thermal ALD recipe for Mo on Mo(110) that doses Mo((CH3)3CN)2Cl2 before HCOOH, doses: 10 Pa for 2 s then 100 Pa for 10 s, with 5 s purges; a mean-field microkinetic model on RPBE//rev-vdW-DF2 (worse than guessing on published processes) (remark: this model missed its lab check; the model has no sink for the precursor's carbon, so any that stays limits growth; saturation is unsure, as dense layers rebuild the surface; no growth of Mo; that may be false, as this functional puts deposition too far uphill); net Mo growth per cycle (400 °C) 0.00 atoms/nm²
thermal ALD of MoSi2 on Si-terminated tetragonal MoSi2(112) from Mo(C6H6)2, then SiH3CH3, doses: 10 Pa for 2 s then 100 Pa for 10 s, with 5 s purges; a mean-field microkinetic model on RPBE//rev-vdW-DF2 (worse than guessing on published processes) (remark: this model missed its lab check; the model has no sink for the precursor's carbon, so any that stays limits growth; saturation is unsure, as dense layers rebuild the surface; no growth of MoSi2; that may be false, as this functional puts deposition too far uphill); net Mo growth per cycle (100 °C) 0.00 atoms/nm²; net Si growth per cycle (100 °C) 0.00 atoms/nm²; net Mo growth per cycle (200 °C) 0.00 atoms/nm²; net Si growth per cycle (200 °C) 0.00 atoms/nm²; net Mo growth per cycle (400 °C) 0.00 atoms/nm²; net Si growth per cycle (400 °C) 0.00 atoms/nm²
thermal ALD of Mo3Si on Si-terminated Mo3Si(110) from MoI4, then SiH4, then H2, doses: 10 Pa for 2 s then 100 Pa for 10 s then 100 Pa for 10 s, with 5 s purges; a mean-field microkinetic model on RPBE//rev-vdW-DF2 (worse than guessing on published processes) (remark: this model missed its lab check; growth from the precursor alone may be false; some by-products' volatility is assumed; unlimited, CVD-like growth from an endless supply of gas, off the film's composition; the amount may depend on the film's assumed reach); net Mo growth per cycle (200 °C) 40 atoms/nm²; net Si growth per cycle (200 °C) 80 atoms/nm²